Computed values

formula; system; method; remark; result
N(CH3)2 adsorbed on Si-terminated C54-TiSi2(111) precovered with 8.8 Si per nm²; 1.36 nm² cell; rev-vdW-DF2; this method missed its lab check on clean surfaces; "ΔEf (vs. CH4(g), NH3(g), H2(g)) 1.09 eV; change in adsorbate binding energy from the clean surface (positive = weakened, negative = strengthened) 0.13 eV"
an interstitial N2 molecule in amorphous In-Ga-Zn oxide (In:Ga:Zn = 5:1:3); at a site beside a void where it rests at charge 0 as an N2 molecule, with N bonded to no metal, and N bonded to no metal, Fermi level at the conduction band minimum, against N2 gas; HSE06 (relaxed in HSE06); "a learned potential made the glass; not checked against measurements; without dispersion; one site in one model"; energy of formation for charge state 0 0.88 eV
Cl-for-O substitution in amorphous In-Ga oxide with 1 In to every 5 Ga; at an O site with original Ga–O bond lengths of 1.83, 1.95 and 1.95 Å, EF at the CBM, referenced to ½Cl2 and ½O2; HSE06 (relaxed in HSE06); "a learned potential made the glass; not checked against measurements; one site in one model"; "energy of formation for charge state +1 2.20 eV; energy of formation for charge state -1 3.13 eV"
molecular N2 interstitial defect in amorphous InGaO (In/Ga = 1/1); relative to N2 gas with EF at the conduction band minimum, for a void-adjacent site whose q = 0 configuration is molecular N2 with neither N metal-bound; DFT (r2SCAN); "a learned potential made the glass; not checked against measurements; without dispersion; one site in one model"; energy of formation for charge state 0 0.86 eV